Calculated properties

Calculations on a freestanding sheet of monoclinic ordered W0.2Mo0.8Se2 in Cm (1 monolayer) with r²SCAN+D3(BJ) yield a cleavage energy of 0.45 J/m².